Computed values

compound; space group; case; theory; ionization potential [eV]
Pb3Sn2Se4Te; R3m; (11-20) surface, 6.5 Å film; r²SCAN+rVV10; 4.6
Cd3S2Se; P63mc, hexagonal; (10-10) face, slab thickness = 7.3 Å; HLE16; 7.2